With DFT (PBEsol), we obtain for monoclinic Co2Cu3Fe3 [Pm] a mean atomic volume of 11.0 Å^3/atom.
With DFT-LDA, we obtain for orthorhombic TaIr [Cmcm] a density of electronic states g(E) within roughly 0.2 eV on either side of the Fermi level of 0.609 states/eV per atom and a mean magnitude of the group velocity on the Fermi surface of 3.816 10⁵ m/s.